Ag₃Mo₄O₁₂ in Im3̄
functional: DFT-PBEsol
volume per atom: 11.8 Å³ per atom

ordered GaAs₀.₄Sb₀.₆ in I4̄m2
functional: DFT-HSE06
calculated smallest direct gap: 0.773 eV

Fe4IrCoSi2 in P-4m2
functional: TM
net magnetic moment μ: 1.24 μB/atom

V2CTe in P63/mmc
functional: DFT-HSE06
E_form: -0.36 eV per atom

NiPd₅Ru₆ in Immm
functional: DFT-r2SCAN
volume per atom: 13.8 Å³ per atom

Sc₂YSe₃ in P3̄m1
functional: SCAN+rVV10
electronic density of states near the Fermi level (within about 0.2 eV): 0.559 states/eV per atom

Be₂Si₂P₃Bi in C2
functional: sX-LDA
average electron effective mass: 0.22 m_0

Cu₆AgNi in P2/m
functional: DFT-r2SCAN
E_form: 0.08 eV per atom

Bi₂CaO₆ in P3̄1m, +0.5% biaxial strain in the (10-10) plane
functional: DFT-PBEsol
average electron effective mass: 0.33 m_0

Ni₃Sb in P6₃/mmc, at 20 GPa
functional: DFT-r2SCAN
electronic density of states near the Fermi level (within about 0.2 eV): 0.652 states/eV per atom

CuTmGe in P6₃mc
functional: SCAN+rVV10
net magnetic moment μ: 0.60 μB/atom

C₁₀H₆S₂ in P1̄
functional: r2SCAN+D3(BJ)
lowest zone-center optical phonon frequency (negative if imaginary): 36.29 cm⁻¹

Al2B2P3As in P3m1
functional: DFT-HSE06
E_form: -0.23 eV per atom

AuLaCaSSe₂ in Cmcm, at 6 GPa
functional: DFT-r2SCAN
volume per atom: 22.8 Å³ per atom

Ni₅Co₄Ru in P3m1
functional: DFT-HSE06
remark: doubtful: it includes the strain energy of another functional's geometry
E_form: 0.05 eV per atom

PdCo in Pmma, at 20 GPa
functional: r2SCAN-L
electronic density of states near the Fermi level (within about 0.2 eV): 0.923 states/eV per atom
mean Fermi velocity ⟨vF⟩: 3.105 10⁵ m/s
electron spin polarization in an energy window around EF: -75.12 %
maximum site-projected spin moment: 1.902 μ_B
measured: PdCo (phase not stated) at ambient pressure: ordered moment 2 μB (for Co, neutron diffraction)

ScCaSb₂ in I4/mmm, +2.4% biaxial strain in the (001) plane
functional: DFT-HSE06
electronic density of states near the Fermi level (within about 0.2 eV): 0.564 states/eV per atom
avg. in-plane stress (+ = tension): 2.064 GPa

SnAlAu₂Ba in P4/nmm, at 1 GPa
functional: DFT-PBEsol
volume per atom: 23.5 Å³ per atom

ReRh₃As₄ in Pm, +2% biaxial strain in the (001) plane
functional: PET-OMAD-S (machine-learned potential)
volume per atom: 15.7 Å³ per atom

AuInS2 in Pna21
functional: mTASK
median optical transition energy: 6.606 eV

NpLi₃Se₄ in Fmmm
functional: DFT-r2SCAN
volume per atom: 21.7 Å³ per atom

CrPt4NiP in P4/mmm
functional: PET-OMat-S (machine-learned potential)
Hill-averaged shear modulus GH: 68.89 GPa
E_VRH: 184.2 GPa
C11: 269.6 GPa
C12: 173.2 GPa
C13: 134.8 GPa
C33: 272.7 GPa

VAlO₄ in Cmcm
functional: MS1
remark: doubtful: it includes the strain energy of another functional's geometry
E_form: -2.69 eV per atom

InB₃NP₃ in Pm, at 3 GPa
functional: SOGGA
volume per atom: 12.5 Å³ per atom